Simulation summary

Formula; Symmetry; System; expt.; Method; Remark; Result
ScInS₂; #194; -; -; r²SCAN; -; volume per atom 22.6 Å³/atom
Rh2O3(II)-type gallium oxide; -; biaxial ε_∥ = +2%, (100) plane; unstrained Ga2O3 (C2/m): electronic permittivity = 3.7 (square of refractive index), refractive index = 1.93; PBEsol; -; "minimum optical phonon frequency ω_min at the Γ point (imaginary modes negative) 126.5 1/cm; mean electronic dielectric constant ε_∞ 4.782; long-wavelength refractive index n_∞ averaged over polarisation directions 2.187"
VTiCN; #10; -; -; PBEsol; -; B_0 311 GPa
TiNb₂WP₄; #25; -; -; PET-OMat-S (machine-learned potential); without LO-TO splitting; highest Γ-point phonon frequency 404 1/cm
CsCdAs; P4/nmm; -; -; r²SCAN; -; harmonic average of the effective mass of holes over crystal directions 0.457 m_e
Ti2Cr; Cmcm; at 8 GPa; -; vdW-DF3-opt1; -; density of states within about 0.2 eV of the Fermi energy 1.376 states/eV per atom
Ba₄Zn₄SiGePb₂; #44; -; -; PBEsol; -; "density of states within about 0.4 eV of the Fermi energy 0.421 states/eV per atom; arithmetic mean of the Voigt and Reuss shear moduli 25.55 GPa; Hill-averaged Young's modulus 63.44 GPa; highest zone-center phonon frequency of the computed cell 233.6 1/cm; ΔH_mix relative to Ba₂Zn₂SiPb (P6̄m2) and Ba₂Zn₂GePb (P6̄m2) -0.192 meV/atom; Poisson's ratio (Voigt–Reuss–Hill average) 0.241"
Mg₆LaHf; #123; -; -; r²SCAN; -; electrical resistivity at 300 K 29.3 μΩ-cm
TaNb₃BC₃; #8; -; -; PBEsol; -; volume per atom 10.8 Å³/atom
W₂Ta₂S₇Se; #156; -; -; r²SCAN; -; density of states within about 0.4 eV of the Fermi energy 0.326 states/eV per atom
SrLaAu₂P₂; #164; -; -; PBEsol+SOC; -; density of states within about 0.2 eV of the Fermi energy 0.365 states/eV per atom
Mg₄SSe₃; #221; -1.6% axial strain in the [110] direction; -; DSH; -; calculated VBM–CBM gap 3.02 eV
PbZnS₂; #31; pressure: 1 GPa; -; PBEsol; without LO-TO splitting; highest Γ-point phonon frequency 350 1/cm
CsSbTe₂; #160; -; -; r²SCAN; -; minimum optical phonon frequency ω_min at the Γ point (imaginary modes negative) 42.72 1/cm
Mg₂Zn₃S₄Se; #119; -; -; vdW-DF2; -; volume per atom 23.1 Å³/atom
zinc oxide (ZnO); -; shear strain of +3% between the [11̄00] and [112̄0] directions; unstrained ZnO (adamantine, P63mc): band gap = 3.3 eV (300 K); mTASK; -; calculated VBM–CBM gap 2.10 eV